First-principles data

We ran HSE06 hybrid DFT on AgSbP2Se6 (space group P2_1) and found that its theoretical band gap E_g is 1.96 eV.